Simulation summary

At the PBE level, monoclinic ordered Zn₀.₅Cd₀.₅Bi₂O₆ (Pm, monoclinic) (+1.6% isotropic strain within the (100) plane) shows a lattice parameter a of 5.457 Å, a cell length b of 8.194 Å, a c-axis length of 5.945 Å, a ρ_calc of 7.531 g/cm³, a mean NN distance of 2.136 Å and a minimum first-shell coordination distance d_min of Zn of 2.063 Å.